When Hf(NH3)Cp2 adsorbed on Hf/N-terminated HfN(100) is calculated with rev-vdW-DF2 (remark: some starts fell apart, so it may be short-lived), the shortest bond from adsorbate Hf to surface N is 2.19 Å, the shortest bond from adsorbate Hf to surface Hf is 3.11 Å, the shortest bond from adsorbate C to surface Hf is 2.37 Å, the shortest bond from adsorbate H to surface Hf is 2.29 Å, the longest Hf-C bond length within the adsorbate is 2.60 Å and the longest C-C bond length within the adsorbate is 1.55 Å.